NiPdSi2 (110) surface (No. 26) by r²SCAN (remark: on (110), with the saddle 0.16 eV below the gas) → barrier to splitting gaseous H2O in r2SCAN 0.00 eV
MgZrO3 (No. 161) by r2SCAN's harmonic phonons, and in part a learned potential's expansion of a structure that it relaxed and DFT didn't → zero-point shift of the gap, with r2SCAN's phonons -765 meV, shift of the gap at 300 K from the static crystal's, with r2SCAN's phonons -891 meV, change of the gap with temperature near 300 K, with r2SCAN's phonons -0.842 meV/K